| Formula | Space group | Case | Theory | Remark | Defect formation energy [eV] |
|---|---|---|---|---|---|
| Zr$_{8}$C$_{4}$N$_{3}$O | R$\bar{3}$m, no. 166 | neutral vacant N site (Va$_\text{N}$), 32-atom supercell, referenced to the pure elements | PET-OMAD-S (machine-learned potential) | - | 3.48 |
| YTaN$_{2}$O | Pmc2$_{1}$, no. 26 | neutral vacant N site (Va$_\text{N}$) (site 1 of 2), 40-atom supercell, referenced to the pure elements | TM | doubtful: it includes the strain energy of another functional's geometry | 3.21 |
| gamma′-Ni3Al | Pm-3m | neutral C interstitial, 32-atom cell, Ni-rich | r2SCAN | - | 0.06 |
| Cd3ZnSTe3 | R3m | neutral Cd-on-Zn antisite, 32-atom cell, from the pure elements | PBEsol | - | 0.04 |
| Pb$_{2}$Cd$_{6}$Se$_{5}$Te$_{3}$ | P1, no. 1 | neutral antisite Se on the Pb sublattice (Se$_\text{Pb}$) (next to 4 Se and 1 Te), 32-atom supercell, referenced to the pure elements | HSE06 | - | 1.52 |
| InGa$_{3}$Al$_{2}$Sb$_{6}$ | C2, no. 5 | neutral vacant Ga site (Va$_\text{Ga}$) (site 2 of 3), 36-atom supercell, referenced to the pure elements | r2SCAN+D3(BJ) | - | 2.59 |
| Ba$_{2}$PtCuSb$_{2}$ | P$\bar{6}$m2, no. 187 | neutral vacant Sb site (Va$_\text{Sb}$) (next to 3 Cu), 24-atom supercell, referenced to the pure elements | r2SCAN | doubtful | 3.20 |
| BaLaAl$_{2}$Ge$_{2}$ | P$\bar{3}$m1, no. 164 | neutral vacant La site (Va$_\text{La}$), 54-atom supercell, referenced to the pure elements | PBEsol | doubtful | 3.52 |
| Sn$_{2}$GeSi$_{5}$ | Cmm2, no. 35 | neutral vacant Ge site (Va$_\text{Ge}$), 32-atom supercell, referenced to the pure elements | PET-OMat-S (machine-learned potential) | - | 2.05 |
| YScZn$_{6}$ | P4/mmm, no. 123 | neutral vacant Zn site (Va$_\text{Zn}$) (next to 2 Sc, 4 Y and 8 Zn), 32-atom supercell, referenced to the pure elements | BLYP | doubtful: it includes the strain energy of another functional's geometry | 1.46 |
| RuPt$_{4}$Cu$_{2}$Al | P4/mmm, no. 123 | neutral antisite Ru on the Pt sublattice (Ru$_\text{Pt}$), 32-atom supercell, referenced to the pure elements | SCAN+rVV10 | doubtful: it includes the strain energy of another functional's geometry | 0.70 |
| Ga$_{6}$Al$_{2}$Se$_{5}$S$_{3}$ | P3m1, no. 156 | neutral vacant Se site (Va$_\text{Se}$) (site 4 of 5), 48-atom supercell, referenced to the pure elements | r2SCAN+D3(BJ) | - | 3.00 |
| In$_{7}$As$_{3}$Sb$_{4}$ | Cm, no. 8 | neutral vacant In site (Va$_\text{In}$) (site 6 of 7), 42-atom supercell, referenced to the pure elements | PBEsol | - | 1.83 |
| CoBiAsO$_{5}$ | P$\bar{1}$, no. 2 | neutral Li interstitial (Li$_\text{i}$), 32-atom supercell, referenced to the pure elements | PBEsol | - | -1.29 |
| Y$_{2}$VIr$_{3}$ | R$\bar{3}$m, no. 166 | neutral antisite Y on the Ir sublattice (Y$_\text{Ir}$), 24-atom supercell, referenced to the pure elements | HSE06 | doubtful: it includes the strain energy of another functional's geometry | 3.68 |
| Na$_{2}$NbVS$_{4}$ | P$\bar{6}$m2, no. 187 | neutral antisite S on the Na sublattice (S$_\text{Na}$), 32-atom supercell, referenced to the pure elements | PBEsol | - | 1.93 |